Computed values

| formula | symmetry | system | functional | remark | result |
|---|---|---|---|---|---|
| CuNiIn3 | P3m1 | - | r2SCAN+rVV10 | - | density of states within about 0.2 eV of the Fermi level 0.196 states/eV per atom |
| ZnPtSr$_2$N | P4/mmm, #123 | - | PBEsol | - | density 6.818 g/cm³; mean distance to the nearest neighbour 2.493 Å; lattice constant a 5.350 Å; lattice constant c 3.826 Å; mean distance from the Pt site to its 2 nearest neighbours 1.913 Å |
| Ti2Pt2GeSi | R3m | - | r2SCAN | - | volume 17.2 Å³ per atom |
| TaAl$_3$O$_7$ | C222$_1$, #20 | - | HSE06 | - | electron effective mass 0.87 electron masses |
| MgRbH$_2$F | P4/mmm, #123 | +1.5% axial strain in the [110] direction | HSE06 | - | calculated band gap 3.75 eV |
| Be2Zn4S2TeSe3 | C2 | - | vdW-DF3-opt1 | doubtful: it includes the strain energy of another functional's geometry | formation energy -0.72 eV per atom |
| L1₂-ordered AgPt$_3$ | - | +2% axial strain in the [110] direction | MN12-L | - | density of states within about 0.2 eV of the Fermi level 0.863 states/eV per atom; mean Fermi velocity 4.413 10⁵ m/s |
| AuSr$_2$ | Cmce, #64 | using the Ba$_2$Au cell parameters | r2SCAN | - | mean distance to the nearest neighbour 3.173 Å; mean distance from the Sr site to its 3 nearest neighbours 3.193 Å |
| RbCs$_3$Fr$_2$H$_6$ | Cm, #8 | - | DD-PBE0 | - | calculated band gap 4.41 eV |
| MoMnTa$_8$ | P$\bar{1}$, #2 | P = 2.5 GPa | HSE06 | - | calculated band gap 0.00 eV |
| HgMgSrN$_2$ | I4mm, #107 | - | r2SCAN | - | volume 17.4 Å³ per atom |
| CuPS$_3$ | P4$_2$/mnm, #136 | - | r2SCAN | - | volume 21.1 Å³ per atom |